Within DFT-PBEsol, tetragonal Ca2O6SnTi (P4/mmm) (remark: doubtful) is found to have a conduction-band effective mass of 0.62 m_0.
orthorhombic O8Si3Sn (Cmmm) was studied in SCAN, where its volume per atom equals 8.8 Å^3/atom.
Within HSE06@PBE, β-gallium monosulfide (P6_3/mmc) is found to have a calculated energy band gap of 2.25 eV. In the lab, GaS (P63/mmc) shows a band gap of 2.5 eV.
BiSbO2Se2 (Cmmm) was studied in MACE-MPA-0 (machine-learned potential) (remark: doubtful: it relaxed to a cell whose proportions differ from the given one's by over 8%), where its formation energy per atom equals -0.58 eV/atom.